Simulation summary

crystal & symmetry & case & theory & remark & nearest-neighbour Si–N distance, charge state +4 [Å] \\
\hline
monoclinic Al7BN8 & Cm & Si_i defect, an ordered alloy & DD-RSH-CAM & the guest may have taken a host atom's site & 1.74 \\